Q: What does r2SCAN give for a B_i center in cubic Ni3Si (trinickel silicide) in Pm-3m (energetically preferred site, B with 6 neighboring Ni)?
A: The shortest B-Ni distance is 1.84 Å and the distance of B from the nearest ideal Ni site is 1.73 Å.

Task: estimate the r2SCAN result for interstitial B in NiAl in Pm-3m (most stable site, B next to 2 Ni and 4 Al).
Answer: shortest B-Ni distance 1.79 Å, shortest B-Al distance 2.13 Å and distance of B from the nearest ideal Ni site 1.43 Å